When LuRb2SbTe4 (space group P2/m, monoclinic) is calculated with r2SCAN (remark: doubtful), the me* is 0.22 m₀.
When Sc2VPO8 (space group I-4m2) is calculated with r2SCAN, the me* is 1.63 m₀.
We ran r2SCAN on aluminum orthoniobate (space group F-43m, cubic) and found that its me* is 2.39 m₀.
When MgGa2S3Se (space group P1) is calculated with r2SCAN, the me* is 0.27 m₀.
When AlRb2H5 (space group P4/mmm, tetragonal) is calculated with PBEsol, the me* is 0.47 m₀.
When InZn2AgS4 (space group I-42m, tetragonal) is calculated with HSE06, the me* is 0.18 m₀.
We ran PBEsol on CdSiPSb (space group I212121, orthorhombic) and found that its me* is 0.08 m₀.
When VSrAsO6 (space group P312, trigonal) is calculated with r2SCAN+rVV10, the me* is 1.10 m₀.
We ran PBEsol on Al4InP5 (space group I-4, tetragonal) (remark: doubtful) and found that its me* is 0.33 m₀.
When GaInSSe (space group Pm, monoclinic) is calculated with r2SCAN+rVV10, the me* is 0.17 m₀.
When Cs2Na2TiTe4 (space group C222) is calculated with LDA, the me* is 1.44 m₀.
When Bi3SbO4F4 (space group Cm, monoclinic) is calculated with HSE06+D3(BJ), the me* is 0.55 m₀.
We ran BEEF-vdW on MoLi3S3F3 (space group R3, rhombohedral) and found that its me* is 0.98 m₀.
When BaSe3 (space group P4/mbm) is calculated with PBEsol (remark: doubtful), the me* is 0.21 m₀.
When SrSnS2 (space group R-3m) is calculated with LDA (VWN), the me* is 0.25 m₀.
We ran r2SCAN on InScTe3 (space group P21/m, monoclinic) (remark: doubtful) and found that its me* is 0.43 m₀.